Simulation summary

crystal & symmetry & system & method & remark & enthalpy relative to the pyrite structure [meV/atom] \\
\hline
palladium ditelluride & Pbca, no. 61 & under 1 GPa & DFT (LDA) & doubtful: it includes the strain energy of another functional's geometry & -6.110 \\